Computed values

Rb2GeClI2Br in Immm was studied in r2SCAN (remark: doubtful: the cell and its end members may not have kept one structure), where its energy of mixing from Rb2GeClBr3 and Rb2GeClI3 in the Immm structure equals -19.63 meV/atom.